{"compound": "Ge2SSe3", "space_group": "P1, No. 1", "method": "DFT-LDA", "hole effective mass (harmonic mean over directions) [m_0]": 2.649}